Computed values

Q: What does r2SCAN+rVV10 give for C30H32N2 (P-1)?
A: The mean net atomic charge of C from Bader analysis is 0.04 e, the mean net atomic charge of H from Bader analysis is 0.03 e and the mean net atomic charge of N from Bader analysis is -1.05 e.

Q: What does DFT-r2SCAN give for Ti5Zn3 (P4/mmm)?
A: The elastic stiffness constant C11 is 190 GPa, the elastic stiffness constant C12 is 57.1 GPa, the elastic stiffness constant C13 is 113 GPa, the elastic stiffness constant C33 is 135 GPa, the elastic stiffness constant C44 is 122 GPa and the elastic stiffness constant C66 is 42.5 GPa.

Q: What does DFT-HSE06 give for IrSi64 (P-43m)?
A: The calculated energy band gap is 0.00 eV.

Task: estimate the r2SCAN+rVV10 result for Na3AcNp2Te6 (C2/m).
Answer: valence band edge splitting ΔE_v between spin channels 0.96 eV and absolute difference between majority- and minority-spin CBM energies 0.35 eV

Task: estimate the r2SCAN+rVV10 result for Li2CaHfCl8 (P-1).
Answer: enthalpy of formation -2.29 eV atom⁻¹

Task: estimate the DFT-r2SCAN result for LaPt4Zn6 (P-6m2).
Answer: mean La Bader volume 21.1 Å³, mean Pt Bader volume 22.3 Å³ and mean Zn Bader volume 12.6 Å³

Task: estimate the DFT-r2SCAN result for Ba2Cu4GaGe3 (P-4m2).
Answer: DOS at E_F 0.48 per eV per atom

Q: What does r2SCAN+U give for Ca2MnAlO5 (Ima2)?
A: The calcium electric field gradient (V_zz) is -2.04 ×10²¹ V/m², the EFG asymmetry (Ca) is 0.97, the magnitude of C_Q(Ca) is 2.02 MHz, the highest-frequency Ca NQR line is 0.388 MHz, the manganese electric field gradient (V_zz) is 1.34 ×10²¹ V/m² and the EFG asymmetry (Mn) is 0.09.